crystal, space group, system, functional, result
tetragonal GaNi4Fe3, "I4/mmm, #139", "Ga_Fe (q = 0) defect (next to 4 Ga and 8 Ni), supercell size: 32 atoms", DFT (r2SCAN), "near-Fermi-level density of states (DOS, window half-width ≈ 0.4 eV) 0.594 states/eV per atom; DOS spin polarization near EF -47.22 %; total spin moment per cell 40.94 μ_B; highest spin moment of any atom 3.044 μ_B"
ZrNb2N3, R32, -, HISS, "near-Fermi-level density of states (DOS, window half-width ≈ 0.4 eV) 0.252 states/eV per atom"